Simulation summary

With PBEsol on r2SCAN+rVV10 geometries, we obtain for a slab model of the orthorhombic Pca21 Hf0.5Zr0.5O2 (111) surface (free-standing, 4 cation layers) (c as the polar axis, Hf layers alternating with Zr layers, 45 Å² surface cell with 4 H2O added to each side and 1 H⁺ removed from the positive side and placed on the negative side) (remark: not checked against measurements; some molecules are loosely bound and turn easily; sensitive to the arrangement of H) an E_vac(P+ face) − E_vac(P− face) of 0.93 eV.